First-principles data

## α-quartz GeO2 (P3121), F on O's site, net spin 1 μB at charge 0 and 0 μB at charge -1, in a metastable form at charge 0
HSE results
remark: one charge is never the lowest (negative U); it has rearranged away from the named sites; one vibration describes it poorly; such values missed their lab check
Huang–Rhys factor in charge state 0, starting from the geometry of charge state -1: 130
energy of the effective phonon mode at charge 0, 1D configuration coordinate for the 0/-1 transition: 16 meV
Huang–Rhys factor in charge state -1, starting from the geometry of charge state 0: 79
energy of the effective phonon mode at charge -1, 1D configuration coordinate for the 0/-1 transition: 26 meV
PL FWHM (0 K, hole capture, initial charge -1): 0.48 eV

## wurtzite ZnO, P incorporated on the O sublattice, net spin 0 μB at charge +1 and 1 μB at charge 0
HSE results
remark: one charge is never the lowest (negative U); a lower electronic state was found; one vibration describes it poorly; such values missed their lab check
Huang–Rhys factor in charge state +1, starting from the geometry of charge state 0: 26
energy of the effective phonon mode at charge +1, 1D configuration coordinate for the +1/0 transition: 42 meV
energy of the effective phonon mode at charge 0, 1D configuration coordinate for the +1/0 transition: 33 meV

## theta-Al2O3, missing Al atom, on the Al site with 4 O neighbours at a mean 1.77 Å, net spin 2 μB at charge +1 and 3 μB at charge 0
HSE results
remark: the spin is unsure; one vibration describes it poorly; such values missed their lab check
Huang–Rhys factor in charge state +1, starting from the geometry of charge state 0: 9.6
energy of the effective phonon mode at charge +1, 1D configuration coordinate for the +1/0 transition: 157 meV
energy of the effective phonon mode at charge 0, 1D configuration coordinate for the +1/0 transition: 48 meV

## h-BN (P63/mmc, hexagonal), N-on-B antisite defect, net spin 0 μB at charge 0 and 1 μB at charge -1
HISS results
remark: a lower electronic state was found; the same atoms are lower as another defect; one vibration describes it poorly; such values missed their lab check
Huang–Rhys factor in charge state 0, starting from the geometry of charge state -1: 38
energy of the effective phonon mode at charge 0, 1D configuration coordinate for the 0/-1 transition: 73 meV
energy of the effective phonon mode at charge -1, 1D configuration coordinate for the 0/-1 transition: 36 meV
PL FWHM (0 K, hole capture, initial charge -1): 0.61 eV

## cubic diamond (C), Sn on a lattice site adjacent to the H interstitial, net spin 0 μB at charge +1 and 1 μB at charge 0
DD-r2SCAN results
remark: the pair isn't bound at some charges; one vibration describes it poorly; such values missed their lab check
Huang–Rhys factor in charge state +1, starting from the geometry of charge state 0: 13
energy of the effective phonon mode at charge +1, 1D configuration coordinate for the +1/0 transition: 131 meV
Huang–Rhys factor in charge state 0, starting from the geometry of charge state +1: 7.7
energy of the effective phonon mode at charge 0, 1D configuration coordinate for the +1/0 transition: 109 meV
PL FWHM (0 K, hole capture, initial charge 0): 0.24 eV

## α-quartz SiO2, Al incorporated on the Si sublattice adjacent to the H interstitial, net spin 1 μB at charge -1 and 0 μB at charge -2
HSE results
remark: one charge is never the lowest (negative U); the pair isn't bound at some charges; one vibration describes it poorly; such values missed their lab check
Huang–Rhys factor in charge state -1, starting from the geometry of charge state -2: 60
energy of the effective phonon mode at charge -1, 1D configuration coordinate for the -1/-2 transition: 37 meV
Huang–Rhys factor in charge state -2, starting from the geometry of charge state -1: 34
energy of the effective phonon mode at charge -2, 1D configuration coordinate for the -1/-2 transition: 73 meV
PL FWHM (0 K, hole capture, initial charge -2): 0.69 eV

## beta-Si3N4 (P63/m, hexagonal), C incorporated on the Si sublattice, net spin 1 μB at charge +1 and 0 μB at charge 0
HSE results
remark: one vibration describes it poorly; from an extrapolated curve; such values missed their lab check
Huang–Rhys factor in charge state +1, starting from the geometry of charge state 0: 28

## wurtzite GaN, F incorporated on the N sublattice adjacent to Sc incorporated on the Ga sublattice, net spin 0 μB at charge +2 and 1 μB at charge +1
HSE results
remark: one charge is never the lowest (negative U); one vibration describes it poorly; such values missed their lab check
Huang–Rhys factor in charge state +2, starting from the geometry of charge state +1: 47
energy of the effective phonon mode at charge +2, 1D configuration coordinate for the +2/+1 transition: 29 meV
energy of the effective phonon mode at charge +1, 1D configuration coordinate for the +2/+1 transition: 30 meV
PL FWHM (0 K, hole capture, initial charge +1): 0.49 eV

## monoclinic HfO2, Ta incorporated on the Hf sublattice adjacent to the H interstitial, net spin 1 μB at charge +1 and 0 μB at charge 0, in a metastable form at charge +1
HSE results
remark: one charge is never the lowest (negative U); a lower electronic state was found; one vibration describes it poorly; such values missed their lab check
Huang–Rhys factor in charge state +1, starting from the geometry of charge state 0: 27
energy of the effective phonon mode at charge +1, 1D configuration coordinate for the +1/0 transition: 80 meV
Huang–Rhys factor in charge state 0, starting from the geometry of charge state +1: 47
energy of the effective phonon mode at charge 0, 1D configuration coordinate for the +1/0 transition: 67 meV

## w-AlN, Zn incorporated on the Al sublattice adjacent to the H interstitial, net spin 0 μB at charge 0 and 1 μB at charge -1, in a metastable form at charge 0
HSE results
remark: one charge is never the lowest (negative U); one vibration describes it poorly; from an extrapolated curve; such values missed their lab check
Huang–Rhys factor in charge state -1, starting from the geometry of charge state 0: 80

## cubic In2O3, As incorporated on the O sublattice, net spin 0 μB at charge +5 and 1 μB at charge +4, in a metastable form at charge +5
DD-r2SCAN results
remark: it has rearranged away from the named sites; one charge is never the lowest (negative U); an unsure charge correction; one vibration describes it poorly; such values missed their lab check
Huang–Rhys factor in charge state +5, starting from the geometry of charge state +4: 44
energy of the effective phonon mode at charge +5, 1D configuration coordinate for the +5/+4 transition: 37 meV
energy of the effective phonon mode at charge +4, 1D configuration coordinate for the +5/+4 transition: 29 meV

## baddeleyite (ZrO2), N interstitial, net spin 0 μB at charge +1 and 1 μB at charge 0, in a metastable form at charge +1
HSE results
remark: a lower electronic state was found; one charge is never the lowest (negative U); one vibration describes it poorly; from an extrapolated curve; such values missed their lab check
Huang–Rhys factor in charge state 0, starting from the geometry of charge state +1: 120

## beta-Ga2O3 (C2/m), N on O's site next to a vacancy of Ga, on the Ga site with 4 O neighbours at a mean 1.84 Å and the O site with 3 Ga neighbours at a mean 1.87 Å, net spin 0 μB at charge -2 and 1 μB at charge -3
r²SCAN results
remark: one charge is never the lowest (negative U); a lower electronic state was found; the pair isn't bound at some charges; one vibration describes it poorly; such values missed their lab check
Huang–Rhys factor in charge state -2, starting from the geometry of charge state -3: 26
energy of the effective phonon mode at charge -2, 1D configuration coordinate for the -2/-3 transition: 55 meV
energy of the effective phonon mode at charge -3, 1D configuration coordinate for the -2/-3 transition: 31 meV

## HfZrO4 (Pc, monoclinic), missing Hf atom, net spin 0 μB at charge 0 and 1 μB at charge -1
DD-r2SCAN results
remark: the same atoms are lower as another defect; a lower electronic state was found; one vibration describes it poorly; such values missed their lab check
Huang–Rhys factor in charge state 0, starting from the geometry of charge state -1: 29
energy of the effective phonon mode at charge 0, 1D configuration coordinate for the 0/-1 transition: 86 meV
Huang–Rhys factor in charge state -1, starting from the geometry of charge state 0: 120
energy of the effective phonon mode at charge -1, 1D configuration coordinate for the 0/-1 transition: 33 meV

## ZB GaAs, S incorporated on the As sublattice adjacent to a missing As atom, net spin 0 μB at charge 0 and 1 μB at charge -1
DD-r2SCAN results
remark: the same atoms are lower as another defect; it has rearranged away from the named sites; one vibration describes it poorly; such values missed their lab check
Huang–Rhys factor in charge state 0, starting from the geometry of charge state -1: 34
energy of the effective phonon mode at charge 0, 1D configuration coordinate for the 0/-1 transition: 11 meV
Huang–Rhys factor in charge state -1, starting from the geometry of charge state 0: 86
energy of the effective phonon mode at charge -1, 1D configuration coordinate for the 0/-1 transition: 10 meV
PL FWHM (0 K, hole capture, initial charge -1): 0.06 eV

## hexagonal La2O3 (P-3m1, trigonal), Ni incorporated on the La sublattice, net spin 2 μB at charge -1 and 1 μB at charge -2, in a metastable form at charge -2
HISS results
remark: it has rearranged away from the named sites; one vibration describes it poorly; such values missed their lab check
Huang–Rhys factor in charge state -1, starting from the geometry of charge state -2: 44
energy of the effective phonon mode at charge -1, 1D configuration coordinate for the -1/-2 transition: 31 meV
Huang–Rhys factor in charge state -2, starting from the geometry of charge state -1: 83
energy of the effective phonon mode at charge -2, 1D configuration coordinate for the -1/-2 transition: 18 meV